{"compound": "clean platinum (111) versus OH-terminated amorphous SiO₂ (4.1 OH/nm²)", "system": "initial uptake of MoCl5 after the inhibitor bis(dimethylamino)dimethylsilane (100 Pa; a layer with a one-molecule gap in each cell wherever it stays), precursor pressure of 10 Pa", "method": "transition-state theory on rev-vdW-DF2//r2SCAN+rVV10 (no better than guessing on published processes)", "remark": "this method missed its lab check on sticking probabilities; first steps on ideal surfaces, not a film's selectivity; one patch of a glass that a learned potential made; the slab has a lower form; this approach missed its lab check on selectivity; uptake on Pt(111) may be too high", "log10 of the relative uptake rate on Pt(111) versus SiO₂ at 250 °C": 6.9}